First-principles data

Q: What does r2SCAN give for an In atom (neighbours O at 2.12, 2.13, 2.14, 2.17 and 2.17 Å; nearest metal Zn at 2.97 Å; 5.96 Å from the defect) at an O vacancy holding one H (charge 0; as H on metal; the missing O was bonded to 1 In and 3 Zn; nearest metals Zn at 1.8 Å, Zn at 2.3 Å, Zn at 2.3 Å, In at 3.1 Å and Zn at 3.6 Å) in amorphous indium gallium zinc oxide with an atomic ratio of In:Ga:Zn = 2:1:2 (remark: a learned potential made the glass; this form is never the stable one in HSE06)?
A: The s-channel spin population in the atom's projector augmented-wave sphere is 0.002 electrons, the l = 1 projected spin population in the atom's PAW augmentation sphere is 0.002 electrons and the d spin density integrated over the atom's PAW sphere is 0.001 electrons.